GGA-PBEsol gives C at the coincidence interface of Cu(111) with C-terminated 3C-SiC(-1-1-1) (one solute atom per 0.72 nm², matched at 13:9 surface cells, rotated by 13.9°, SiC strained by -1.4% and -1.4%) (remark: not checked against measurements; an idealized interface, with no sites tried inside the SiC) an energy change on moving the solute from an interstitial site in bulk Cu to the most stable segregation site of -0.21 eV.
r²SCAN gives B segregant at the Ta-terminated Cu(111)/WC-type TaN(0001) coincidence interface (substituting on the most compressed Cu site, one solute atom per 0.66 nm², matched at 4:3 surface cells, rotated by 30°, TaN strained by -0.6% and -0.6%) (remark: not checked against measurements; an idealized interface, with no sites tried inside the TaN) a segregation energy relative to an interstitial site in bulk Cu (negative = favorable segregation) of 0.05 eV.